{"compound": "BCl₃ on clean IrO₂(110)", "system": "not dissociated, surface concentration 0.83E14 cm-2", "method": "rev-vdW-DF2", "remark": "the thin slab distorts; at best metastable, as a reacted form is lower in r2SCAN+rVV10", "shortest bond from adsorbate Cl to surface Ir [Å]": 2.35}